Calculated properties

crystal	case	theory	remark	result
non-crystalline In-Zn oxide of metal composition In:Zn = 1:5	Zn atom (bonded to 4 O; 3.93 Å from the defect) at interstitial H (charge -1; as H on metal; nearest metals Zn at 1.7 Å, Zn at 1.7 Å, Zn at 2.9 Å, Zn at 3.1 Å and Zn at 3.2 Å)	r²SCAN	such values missed their lab check; a learned potential made the glass; usually not the lowest form at this charge	electric quadrupole interaction constant C_Q(⁶⁷Zn) 19.0 MHz; asymmetry η$_{Q}$ of the quadrupole coupling tensor 0.78
non-crystalline Ga-Zn oxide of metal composition Ga:Zn = 1:2	Zn atom (bonded to 5 O at 1.95 to 2.27 Å), defect-free, quenched sample 3	r²SCAN	such values missed their lab check; a learned potential made the glass	electric quadrupole interaction constant C_Q(⁶⁷Zn) 21.1 MHz; asymmetry η$_{Q}$ of the quadrupole coupling tensor 0.49
non-crystalline In-Zn oxide of metal composition In:Zn = 1:3	Zn atom (bonded to 3 O; to 4 O without the defect; 1.87 Å from the defect) at an O vacancy (charge 0; the missing O was bonded to 4 Zn; nearest metals Zn at 1.6 Å, Zn at 1.8 Å, Zn at 1.9 Å, Zn at 2.1 Å and Zn at 3.5 Å)	r²SCAN	such values missed their lab check; a learned potential made the glass	electric quadrupole interaction constant C_Q(⁶⁷Zn) 15.6 MHz; asymmetry η$_{Q}$ of the quadrupole coupling tensor 0.68
non-crystalline In-Zn oxide of metal composition In:Zn = 2:1	Zn atom (bonded to 3 O at 1.89 to 1.94 Å), defect-free, quenched sample 3	r²SCAN	such values missed their lab check; a learned potential made the glass	electric quadrupole interaction constant C_Q(⁶⁷Zn) 50.8 MHz; asymmetry η$_{Q}$ of the quadrupole coupling tensor 0.06
non-crystalline Ga-Zn oxide of metal composition Ga:Zn = 5:1	Zn atom (bonded to 5 O at 1.95 to 2.27 Å), defect-free, quenched sample 6	r²SCAN	such values missed their lab check; a learned potential made the glass	electric quadrupole interaction constant C_Q(⁶⁷Zn) 31.5 MHz; asymmetry η$_{Q}$ of the quadrupole coupling tensor 0.12
non-crystalline Ga-Zn oxide of metal composition Ga:Zn = 1:5	Zn atom (bonded to 4 O; 3.78 Å from the defect) at interstitial H (charge +1; as a hydroxyl; nearest metals Zn at 2.3 Å, Zn at 2.4 Å, Zn at 2.4 Å, Ga at 2.6 Å and Zn at 3.1 Å)	r²SCAN	such values missed their lab check; a learned potential made the glass; includes a lasting rearrangement of the glass	electric quadrupole interaction constant C_Q(⁶⁷Zn) 21.5 MHz; asymmetry η$_{Q}$ of the quadrupole coupling tensor 0.35
non-crystalline In-Zn oxide of metal composition In:Zn = 1:1	Zn atom (bonded to 4 O; 2.85 Å from the defect) at interstitial H (charge +1; as a hydroxyl; nearest metals Zn at 2.3 Å, Zn at 2.3 Å, Zn at 2.6 Å, Zn at 2.9 Å and In at 3.0 Å)	r²SCAN	such values missed their lab check; a learned potential made the glass; the sign means little, as η is near 1	electric quadrupole interaction constant C_Q(⁶⁷Zn) 21.1 MHz; asymmetry η$_{Q}$ of the quadrupole coupling tensor 0.90
non-crystalline Ga-Zn oxide of metal composition Ga:Zn = 1:1	Zn atom (bonded to 4 O at 1.93 to 2.03 Å) (the lower in coupling of 2 such), defect-free, quenched sample 4	r²SCAN	such values missed their lab check; a learned potential made the glass; the sign means little, as η is near 1	electric quadrupole interaction constant C_Q(⁶⁷Zn) 15.6 MHz; asymmetry η$_{Q}$ of the quadrupole coupling tensor 0.91
a-InGaZnO (In:Ga:Zn = 1:1:2)	Zn atom (with a share of the trapped electrons; neighbours O at 2.03, 2.04 and 2.04 Å; nearest metal In at 2.77 Å; 2.45 Å from the defect) at interstitial H (charge -1; as a hydroxyl; nearest metals Zn at 2.4 Å, Zn at 2.4 Å, Zn at 2.5 Å, Zn at 2.8 Å and In at 2.9 Å)	LAK on r²SCAN geometries	such values missed their lab check; a learned potential made the glass; it may ionize in a larger cell; metals trap two of the electrons, and in HSE06 such forms are almost never as stable as charge +1; includes a lasting rearrangement of the glass; the sign means little, as η is near 1	electric quadrupole interaction constant C_Q(⁶⁷Zn) 14.4 MHz; asymmetry η$_{Q}$ of the quadrupole coupling tensor 1
a-InGaZnO (In:Ga:Zn = 1:2:1)	Zn atom (neighbours O at 1.86, 1.96, 1.97 and 2.11 Å; nearest metal Zn at 2.68 Å; 3.55 Å from the defect) at interstitial H (charge +1; as a hydroxyl; nearest metals Ga at 2.3 Å, In at 2.6 Å, Ga at 2.8 Å, Ga at 2.8 Å and Ga at 2.9 Å)	LAK on r²SCAN geometries	such values missed their lab check; a learned potential made the glass	electric quadrupole interaction constant C_Q(⁶⁷Zn) -28.9 MHz; asymmetry η$_{Q}$ of the quadrupole coupling tensor 0.69
non-crystalline Ga-Zn oxide of metal composition Ga:Zn = 2:1	Zn atom (bonded to 4 O at 1.96 to 2.16 Å), defect-free, quenched sample 4	HSE06 on r²SCAN geometries	such values missed their lab check; a learned potential made the glass; the sign means little, as η is near 1	electric quadrupole interaction constant C_Q(⁶⁷Zn) 17.5 MHz
non-crystalline In-Zn oxide of metal composition In:Zn = 1:2	Zn atom (bonded to 4 O; 3.32 Å from the defect) at interstitial H (charge -1; as H on metal; nearest metals In at 1.9 Å, In at 2.0 Å, Zn at 2.8 Å, In at 2.9 Å and Zn at 3.1 Å)	HSE06 on r²SCAN geometries	such values missed their lab check; a learned potential made the glass; usually not the lowest form at this charge	electric quadrupole interaction constant C_Q(⁶⁷Zn) -21.2 MHz